Calculated properties

Within r2SCAN+rVV10, AuI2 (C2/m) is found to have a theoretical E_g of 0.00 eV.
Within r2SCAN meta-GGA, Ti6O (P-31m) is found to have a number of electrons in occupied 3d states per Ti atom of 2.9, a barycentre of the filled part of the Ti 3d band referenced to the Fermi energy of -1.36 eV, a number of electrons in occupied 2p states per O atom of 4.9 and a barycentre of the filled part of the O 2p band referenced to the Fermi energy of -7.47 eV.